Computed values

reaction Hf(N(CH3)2)3(Cp)* → Hf(cyclo[CCHCHCHCH])(N(CH3)2)3* + H* on Si-terminated HfSi(210) (axes b < c < a)
functional: RPBE//rev-vdW-DF2
remark: this method puts whole depositions too far uphill; an adsorbate's ring lies on the surface, and has nearly left its metal
reaction energy (each species adsorbed separately): -0.39 eV

a-SiCN:H with 21 at.% H (modeled as Si46N32C26H28), reaction Si-H + H2 → Si-H + H2 of one molecule with one Si-H bond, reactive Si–H bond of 1.46 Å, one chosen for a low product, attacked Si bound to 1 H, 2 N, 1 C, leaving H bound to 1 Si
functional: PBE0-D3(BJ) on r2SCAN+rVV10 geometries
remark: the same calculation in r2SCAN+rVV10 missed its lab check on reaction energies; the glass is a bond-switching model; this glass's gap and easiest reactions may be those of defects; an exchange, so it measures only a rearrangement of the glass
reaction energy (from the free gas and the empty glass, with the by-product removed to the gas, negative if favourable): 0.00 eV

amorphous ZnSnO3, reaction Sn-O + HF → Sn-F + H-O of one molecule with one Sn-O bond, at one 1.96 Å bond picked as typical, with the attacked Sn bonded to 5 O, and the leaving O to 1 Sn and 2 Zn at angles of 110° and 112° to the bond
functional: PBE0-D3(BJ) on r2SCAN+rVV10 geometries
remark: the same calculation in r2SCAN+rVV10 missed its lab check on reaction energies; a learned potential made the glass; other bonds change too; the search is unsure in glasses with a metal; the molecule falls apart with no barrier; the attacked bond doesn't fully break; includes a lasting rearrangement of the glass
reaction energy (from the free gas and the empty glass, negative if favourable): -0.61 eV

Y2O3 (amorphous), reaction Y-O + NH3 → Y-NH2 + H-O of one molecule with one Y-O bond, for a single typical 2.21 Å bond, target Y 6-fold coordinated by O, leaving O 4-fold by Y at 94°, 106° and 132° to the bond
functional: r2SCAN+rVV10
remark: this method missed its lab check on reaction energies; a learned potential made the glass; other bonds change too; the search is unsure in glasses with a metal; the attacked bond doesn't fully break; includes a lasting rearrangement of the glass
reaction energy (from the free gas and the empty glass, negative if favourable): 1.38 eV

a-Si3N4 (4.3 F nm⁻², 4.3 NH nm⁻²), etch step (*N)2(*NH)SiF + HF(g) → (*N)(*NH)SiF2 + *NH (HF breaking the Si-N back bond (to *N)), reacting Si: initial d(Si-F) = 1.59 Å, d(Si-N) = 1.69, 1.80, 1.84 Å, 1.80 Å bond broken, 1.16 nm² supercell
functional: r2SCAN+rVV10
remark: not checked against measurements; a ligand bridges two atoms, which the equation doesn't show; its edge-sharing tetrahedra may be unusually reactive; one patch of a glass that a learned potential made; one site of one small amorphous model; the surface is metastable, as it has a lower form
reaction energy (from the separated reactants to the product): -0.38 eV

reaction Hf(N(CH3)2)3(Cp)* + H* → Hf(N(CH3)2)2(Cp)* + HN(CH3)2* on Hf/N-terminated HfN(100)
functional: RPBE//rev-vdW-DF2
remark: this method puts whole depositions too far uphill
reaction energy (each species adsorbed separately): -0.84 eV

the reaction Al(CH3CH(CH2)CH3)I2* → AlI2* + CH3CH(CH2)CH3* on Al/Cu-terminated θ-CuAl2(101)
functional: RPBE//rev-vdW-DF2
remark: this method puts whole depositions too far uphill
reaction energy (each species adsorbed separately): 0.12 eV

CH2NH2* → CHNH2* + H* on Al/Cu-terminated η2-CuAl(001) (axes b < c < a)
functional: r2SCAN+rVV10//rev-vdW-DF2
remark: not checked against measurements
reaction energy (each species adsorbed separately): 1.04 eV

Ge(111) terminated with one H per outermost Ge atom, etch step I(g) → I (on the site's own Ge), with none of the surface's bonds parted (the first reaction of I• near the Ge-Ge back bond of (*Ge)3GeI), A = 1.25 nm² per surface cell
functional: rev-vdW-DF2//r2SCAN+rVV10
remark: not checked against measurements; its electronic state is in doubt; the product is barely a minimum; without the halogen atom's spin-orbit coupling
reaction energy (from the separated reactants to the product): -0.48 eV

α-cristobalite SiO2(101) with 4.9 single silanols per nm², reaction O-SiHMe2* + O3 → O-SiHMe(OOOMe)* (oxidant's insertion; following O-H* + SiH2Me2 → O-SiHMe2* + H2; the grafted Si is bonded to one O of the surface), 1.63 nm² cell
functional: ωB97M-V//r2SCAN+rVV10
remark: not checked against measurements; other bonds change too
reaction energy (from the separated reactants to the product): -3.33 eV

the reaction H2* → 2 H* on Al-terminated Al3Ta(110) precovered with 21.5 H per nm², 1.4 nm² cell
functional: RPBE//rev-vdW-DF2
remark: not checked against measurements; the layer rearranges into a higher form than its reference, and a lower one may exist; the layer is metastable; the products may have a lower form, or attract
reaction energy (each species adsorbed separately): 0.80 eV

elementary step CH2C(O)CHC(CH)O* + O* → CHC(O)CHC(CH)O* + OH* on Ir(100)
functional: RPBE//rev-vdW-DF2
remark: not checked against measurements
reaction energy (each species adsorbed separately): -0.21 eV

InGaZnO4 (amorphous, OH coverage 6.9 nm⁻²), reaction OH* + aniline → NHPh* + H2O (surface group's replacement), lateral cell size 1.16 nm²
functional: HSE06-D3(BJ)//r2SCAN+rVV10
remark: not checked against measurements; one patch of a glass that a learned potential made; other bonds change too
reaction energy (from the separated reactants to the separated products): 0.12 eV
desorption energy of the gaseous product: 0.94 eV

reaction AlH2(Cp)* → AlH2* + (Cp)* on Al-terminated NiAl(100)
functional: rev-vdW-DF2
remark: this method puts whole depositions too far uphill; an adsorbate's ring lies on the surface, and has nearly left its metal
reaction energy (each species adsorbed separately): -0.41 eV

CH4* → CH3* + H* on D0₂₃-ZrAl3(110), Al-terminated
functional: RPBE//rev-vdW-DF2
remark: not checked against measurements
reaction energy (each species adsorbed separately): 0.30 eV

HCOOH* to HCO* + OH* conversion on an acac-precovered Ru(10-15) surface (1.8 acac per nm²), 1.69 nm² cell, acac: acetylacetonate
functional: rev-vdW-DF2
remark: not checked against measurements
reaction energy (each species adsorbed separately): -0.91 eV

monoclinic HfO2(-111) ALD starting surface with 2.3 terminal hydroxyls and 2.3 bridging hydroxyls (OH) per nm², reaction O-H* + O-Sn(NMe2)3* → (O)2Sn(NMe2)2* + HNMe2 (later ligand exchange; following O-H* + Sn(NMe2)4 → O-Sn(NMe2)3* + HNMe2; the grafted Sn is bonded to two O of the surface), lateral cell area of 1.31 nm²
functional: HSE06-D3(BJ)//r2SCAN+rVV10
remark: not checked against measurements
reaction energy (to the separated products, at the best site found): 1.70 eV
reaction energy (to the adsorbed products, before desorption): 0.81 eV

reaction Al(CH3CH(CH2)CH3)(Me-amd)* → Al(CH3CH(CH2)CH3)* + Me-amd* on Al-terminated Ni2Al3(10-11), Me-amd: N,N'-dimethylacetamidinate
functional: rev-vdW-DF2
remark: this method puts whole depositions too far uphill
reaction energy (each species adsorbed separately): 0.01 eV

Si0.5Ge0.5(100)-(2×1), with one H on each dimer atom, etch step (*Ge)(*GeH)(*Si)SiH + H2O2(g) → (*GeH)(*Si)SiH(OH) + *Ge(OH) (H2O2 breaking the Si-Ge back bond), at the Si that starts bonded to H at 1.49, Si at 2.36, Ge at 2.40 and Ge at 2.45 Å, whose 2.40 Å bond breaks, 1.22 nm² cell
functional: r2SCAN+rVV10
remark: not checked against measurements; one random arrangement of the alloy
reaction energy (from the separated reactants to the product): -3.75 eV

PSG with a cation fraction P/(P + Si) of 1/9 (model Si32P4O74), reaction Si-O + CH3OH → Si-OCH3 + H-O of one molecule with one Si-O bond, lowest identified by screening such bonds
functional: r2SCAN+rVV10
remark: this method missed its lab check on reaction energies; the glass is a bond-switching model
reaction energy (from the free gas and the empty glass, negative if favourable): -0.67 eV

the reaction SiBr2CH3* → CH3* + SiBr2* on Si-terminated ZrSi2(021) (axes c < a < b)
functional: r2SCAN+rVV10//rev-vdW-DF2
remark: not checked against measurements
reaction energy (each species adsorbed separately): -0.35 eV

2×2 Al adatom structure of clean AlN(000-1), reaction NH2N(CH3)2(g) → NH2* + N(CH3)2* (dissociative adsorption; NH2 goes to the N rest atom and N(CH3)2 to the Al adatom) at an adatom and the nearest rest atom (bare Al and bare N), lateral cell area of 1.00 nm²
functional: HSE06-D3(BJ)//r2SCAN+rVV10
remark: not checked against measurements; a state may be no true minimum
reaction energy (from the separated reactants to the product): -2.74 eV

CH3CH2I(ads) → CH2CH2I(ads) + H(ads) on Mo(110) at a CH2CHCHCH2 precoverage of 1.8 nm⁻², lateral cell area: 1.12 nm²
functional: optB88-vdW//rev-vdW-DF2
remark: not checked against measurements; an adsorbed state may be short-lived; the layer has a lower arrangement that the search missed
reaction energy (each species adsorbed separately): -0.39 eV

GeSe2 (amorphous), reaction Ge-Se + H2O → Ge-OH + H-Se of one molecule with one Ge-Se bond, attack on Ge bonded to 4 Se, cleaving one typical 2.39 Å bond to Se that bridges 2 Ge at 78°
functional: rev-vdW-DF2 on r2SCAN+rVV10 geometries
remark: the same calculation in r2SCAN+rVV10 missed its lab check on reaction energies; a learned potential made the glass
reaction energy (from the free gas and the empty glass, negative if favourable): 0.39 eV

dissociation step *CNH2 → *NH2 + *C on the (0001) facet of Ti5Si3 terminated by both Si and Ti
functional: rev-vdW-DF2
remark: not checked against measurements; the program warned about an electronic state; an adsorbed atom has sunk below the surface
reaction energy (each species adsorbed separately): -3.23 eV

Zr2Al2O7 (amorphous), reaction Zr-O + H2 → Zr-H + H-O of one molecule with one Zr-O bond, at one 2 Å bond selected for low product energy, attacked Zr coordinated by 6 O, leaving O by 3 Zr, Zr–O–Zr angles of 103° and 126° to the breaking bond
functional: r2SCAN+rVV10
remark: this method missed its lab check on reaction energies; a learned potential made the glass; other bonds change too; the search is unsure in glasses with a metal; the attacked bond doesn't fully break
reaction energy (from the free gas and the empty glass, negative if favourable): 0.53 eV

CHCCHCCHO* → CHCCHCCO* + H* on Rh(100)
functional: optB88-vdW//rev-vdW-DF2
remark: not checked against measurements
reaction energy (each species adsorbed separately): 0.02 eV

AlH(CH3)2* dissociation to Al(CH3)2* + H* on the (100) face of Al-terminated RuAl carrying 11.2 CO per nm², lateral cell area: 1.07 nm²
functional: rev-vdW-DF2
remark: this method puts whole depositions too far uphill; an adsorbed state may be short-lived; the layer rearranges into a higher form than its reference, and a lower one may exist
reaction energy (each species adsorbed separately): 0.48 eV

reaction chd* → cyclo[CH2CHCHCHCHCH]* + H* on Mo/Si-terminated tetragonal MoSi2(110), chd: 1,3-cyclohexadiene
functional: rev-vdW-DF2
remark: not checked against measurements
reaction energy (each species adsorbed separately): 0.35 eV

CH3CNHCH3* → CH3CNHCH2* + H* on Co/Si-terminated CoSi2(110)
functional: r2SCAN+rVV10//rev-vdW-DF2
remark: not checked against measurements
reaction energy (each species adsorbed separately): -0.25 eV

dissociation of adsorbed CH3CH2CH3 into adsorbed CH3CHCH3 and H on Ni/Si-terminated NiSi(010) (b < a < c setting)
functional: rev-vdW-DF2
remark: not checked against measurements
reaction energy (each species adsorbed separately): -0.52 eV

dissociation of Ta(CH3O)2(NH3)* into Ta(CH3O)2(NH2)* and H* on N-terminated ε-TaN(10-11)
functional: optB88-vdW//rev-vdW-DF2
remark: this method puts whole depositions too far uphill
reaction energy (each species adsorbed separately): -1.40 eV